DFT results

| Crystal | Symmetry | System | Method | Cell volume per atom [Å^3/atom] |
|---|---|---|---|---|
| Zn<sub>12</sub>As<sub>7</sub>Te<sub>2</sub> | P1 | - | r2SCAN | 22.1 |
| SrMgGe | Pnma | - | r2SCAN | 25.8 |
| Mg<sub>13</sub>Ni<sub>4</sub>VO<sub>18</sub> | C2 | - | r2SCAN+U | 9.3 |
| Rh8Sn32H | P2 | no spin | r2SCAN | 22.8 |
| Gd<sub>3</sub>In<sub>5</sub> | Cmcm | - | r2SCAN | 26.3 |
| Li<sub>3</sub>Ti<sub>3</sub>Ta<sub>5</sub>Ir<sub>8</sub>Si<sub>8</sub> | Amm2 | - | r2SCAN | 15.5 |
| Si<sub>2</sub>O<sub>3</sub>Cl<sub>2</sub> | R-3 | - | r2SCAN+rVV10 | 20.8 |
| HfPd<sub>2</sub>Zn | I4/mmm | - | r2SCAN | 15.8 |